| Crystal | Space group | System | Functional | Remark | Electron affinity [eV] | expt. |
|---|---|---|---|---|---|---|
| ordered WS1.5Se0.5 | Pm | 2D sheet, 1 layer | rev-vdW-DF2 | doubtful | 3.5 | - |
| ZrSnS4 | P2/m | sheet, 1 layer | r2SCAN meta-GGA | - | 6.3 | - |
| Cs2KRbS6 | Cm | (010) surface, 7.6 Å film | vdW-DF-cx | - | 2.3 | - |
| PbSeO3 | - | sheet | DFT (PBE) | - | 2.4 | - |
| KO3Br(11-20) surface | R3m | 5.9 Å film | r2SCAN meta-GGA | - | 1.8 | - |
| ordered SnS0.5Se0.5(100) surface | Pmn21 | 8.2 Å film | DFT-LDA | - | 4.4 | - |
| wurtzite boron phosphide(10-10) surface | - | 5.5 Å film | PBE+D3(BJ) | - | 4.5 | - |
| tungsten ditelluride | - | 2D sheet | HSE06 hybrid DFT | - | 3.3 | - |
| indium monotelluride | R3m | 2D sheet, 1 layer | DFT-LDA | - | 4.0 | - |
| ZnSiCS(11-20) surface | R3m | 8.2 Å film | PBE+D3(BJ) | - | 3.9 | - |
| silica(010) surface | Cc | 8.7 Å film | HSE06@PBE | - | 4.3 | SiO2 (phase not stated): electron affinity 0.9 eV |
| cubic cadmium sulphide(110) surface | F-43m | 12.4 Å film | DFT-LDA | - | 4.8 | CdS (P63mc): electron affinity 4.5 eV (approximate value) |